First-principles data

Q: What does r²SCAN + spin-orbit coupling give for Ba<sub>3</sub>AlF<sub>9</sub> (space group Pnma)?
A: The valence-band spin-splitting energy is 0.00 meV, the valence-band spin-splitting coefficient α is 0.00 eV Å, the spin-orbit-induced spin splitting in the conduction band is 0.00 meV and the spin-splitting coefficient α for conduction electrons is 0.00 eV Å.

Task: estimate the r2SCAN result for Ca<sub>3</sub>Mg<sub>7</sub>Ir<sub>4</sub> (space group C2/m).
Answer: Re ε<sub>r</sub> at 633 nm wavelength -4.6 and imaginary part of the dielectric constant at a wavelength of 633 nm 19

Task: estimate the r2SCAN result for MgAu<sub>6</sub>Sb (space group P4/mmm).
Answer: average QTAIM charge of Mg 1.66 e, average QTAIM charge of Au -0.36 e and average QTAIM charge of Sb 0.49 e

Q: What does r2SCAN give for La<sub>2</sub>FeNi<sub>3</sub>As<sub>4</sub> (space group P-4m2)?
A: The B<sub>0</sub> is 115 GPa.